First-principles data

HSE06 predicts that HfSnS4 in P2/m, #10 has a calculated minimum direct energy gap of 1.628 eV.